Calculated properties

Task: estimate the DD-PBE0 on HSE06 geometries result for a vacancy–vacancy defect pair (V(C)–V(C)) in 4H-SiC (4H polytype, charge +1, spin 1/2, on the hexagonal site of C and the quasi-cubic site of C, about Cs symmetry, nucleus: C with 4 Si at 1.87 to 1.90 Å, 1.88 Å from the atom with the most spin, mean of 2 alike).
Answer: ¹³C isotropic hyperfine parameter a_iso 6.04 MHz, dipolar part of the ¹³C hyperfine interaction, (A∥ − A_iso)/2 1.91 MHz and net spin within the atom's Voronoi cell 0.018 electrons

Q: What does r²SCAN on HSE06 geometries give for a Cl substitutional (Cl(C)) in cubic diamond (C) (charge 0, spin 3/2, about C2v symmetry, nucleus: C with 4 C at 1.52 to 1.55 Å, 2.3 Å from the atom with the most spin, mean of 2 alike) (remark: the ground state is unsure; in a test radical the isotropic part was over 25% off the all-electron value)?
A: The ¹³C isotropic hyperfine parameter a_iso is 9.90 MHz and the dipolar part of the ¹³C hyperfine interaction, (A∥ − A_iso)/2 is 0.78 MHz.